At the r2SCAN on HSE06 geometries level, a complex of a Fe interstitial and a substitutional In atom in silicon (charge 0, spin 3/2, about C2v symmetry, nucleus: Si with 4 Si at 2.35 to 2.39 Å and 1 Fe at 2.81 Å, 2.81 Å from the atom with the most spin) shows a net spin on the atom (in its Voronoi cell) of -0.024 electrons.
According to r2SCAN on HSE06 geometries, an O interstitial in 4H-silicon carbide (P63mc, No. 186) (4H polytype, charge -1, spin 1/2, about Cs symmetry, nucleus: C with 4 Si at 1.89 to 1.90 Å, 3.52 Å from the atom with the most spin, mean of 2 alike) (remark: this charge is never the stable one; probably depends on the cell's size) has a net spin on the atom (in its Voronoi cell) of 0.008 electrons.
At the r2SCAN on HSE06 geometries level, a S dopant on a N site in β-silicon nitride (charge -2, spin 1/2, on the N site with 3 Si at a mean 1.74 Å, about C1 symmetry, nucleus: Si with 3 N at 1.80 to 1.87 Å, 1 S at 2.22 Å and 1 Si at 2.44 Å, 2.87 Å from the atom with the most spin) (remark: this charge is never the stable one) shows a net spin on the atom (in its Voronoi cell) of 0.122 electrons.
At the hybrid DFT (HSE06) level, a Ru interstitial in monoclinic hafnium oxide (P21/c, No. 14) (charge +2, spin 1, about Ci symmetry, nucleus: Hf with 7 O at 2.04 to 2.21 Å, 2.97 Å from the atom with the most spin, mean of 2 alike) (remark: the ground state is unsure) shows a net spin on the atom (in its Voronoi cell) of -0.001 electrons and a net d spin on the atom (in its PAW sphere) of -0.001 electrons.
At the r2SCAN on HSE06 geometries level, a complex of a N dopant on an O site and a Mg dopant on a Si site in α-quartz silica (charge +2, spin 1/2, about C1 symmetry, nucleus: Si with 4 O at 1.59 to 1.70 Å, 2.71 Å from the atom with the most spin) shows a net spin on the atom (in its Voronoi cell) of 0.005 electrons.